Simulation summary

Task: estimate the PET-OMAD-S (machine-learned potential) result for GeSi$_{4}$C (P3m1).
Answer: ΔE$_{f}$ 0.31 eV/atom

Q: What does DFT-PBE give for Pb$_{4}$SSe$_{3}$ (Pmmm)?
A: The ΔE$_{f}$ is -0.56 eV/atom.

Q: What does SevenNet-l3i5 (machine-learned potential) give for Al$_{2}$PSb (R$\bar{3}$m)?
A: The ΔE$_{f}$ is -0.14 eV/atom.

Task: estimate the DFT-r2SCAN result for IrMoSi (F$\bar{4}$3m).
Answer: ΔE$_{f}$ -0.34 eV/atom

Task: estimate the DFT-PBEsol result for SnSi$_{3}$Ge$_{4}$ (P$\bar{4}$m2).
Answer: ΔE$_{f}$ 0.05 eV/atom

Q: What does DFT (LDA) give for In6GaAlP8 (indium gallium aluminum phosphide) (Pm, monoclinic) (remark: doubtful: it includes the strain energy of another functional's geometry)?
A: The ΔE$_{f}$ is -0.27 eV/atom.

Task: estimate the PBE+D3 result for SiC (P3m1) (remark: doubtful: it includes the strain energy of another functional's geometry).
Answer: ΔE$_{f}$ -0.29 eV/atom
In the lab, SiC (phase not stated) shows a formation enthalpy of -65.3 kJ/mol, or -0.338 eV/atom (298 K, marked uncertain).

Q: What does MACE-MPA-0 (machine-learned potential) give for ZnNaSb (P4/nmm)?
A: The ΔE$_{f}$ is -0.32 eV/atom.

Task: estimate the rev-vdW-DF2 result for Sn$_{2}$W$_{2}$Se$_{7}$Te (P3m1).
Answer: ΔE$_{f}$ -0.17 eV/atom

Task: estimate the PBE+SOC result for CuNaCl$_{2}$ (P3m1).
Answer: ΔE$_{f}$ -1.06 eV/atom

Task: estimate the DFT (LDA) result for Ge$_{2}$BiGaTe$_{5}$ (R3m).
Answer: ΔE$_{f}$ -0.15 eV/atom

Task: estimate the DFT-PBE result for ZrBi$_{2}$PbO$_{6}$ (I$\bar{4}$2m) (remark: doubtful: it includes the strain energy of another functional's geometry).
Answer: ΔE$_{f}$ -1.25 eV/atom

Q: What does DFT-r2SCAN give for Pd$_{2}$LaSi$_{3}$ (P6/mmm)?
A: The ΔE$_{f}$ is -0.64 eV/atom.

Q: What does SevenNet-l3i5 (machine-learned potential) give for GaInPSb (Cm)?
A: The ΔE$_{f}$ is -0.20 eV/atom.

Task: estimate the MACE-MPA-0 (machine-learned potential) result for LuYSi$_{2}$O$_{7}$ (C2/m).
Answer: ΔE$_{f}$ -3.43 eV/atom

Q: What does DFT (LDA) give for CuVI$_{2}$F (C2/m) (remark: doubtful: it includes the strain energy of another functional's geometry)?
A: The ΔE$_{f}$ is -0.85 eV/atom.